DFT results

the gas-phase reaction HfF4(PH3) → HfF4 + PH3 by ωB97M-V//PBE0-D3(BJ) (remark: not checked against measurements) => bond dissociation enthalpy at 298 K 39.3 kJ/mol, Gibbs energy of reaction at 298 K and 1 bar 2 kJ/mol, Gibbs energy of reaction at 500 K and 1 bar -24 kJ/mol, Gibbs energy of reaction at 700 K and 1 bar -50 kJ/mol
bare copper(111), inhibitor layer of ethanol (bound by EtOH → C2H5O* + ½ H2), simulation cell cross-section 1.48 nm² by r2SCAN+rVV10 (remark: this method missed its lab check on layers' densities and losses) => saturation coverage (until sites run out or further molecules gain over 0.5 eV less than the first) 4.7 molecules per nm²